[PBEsol] interstitial B at the (112)[1-10] symmetric tilt grain boundary in C11b MoSi2, 1.22 solute atoms per nm² (remark: not checked against measurements): segregation energy from the same sort of site in bulk MoSi2 (negative if bound) (most stable site) = -1.81 eV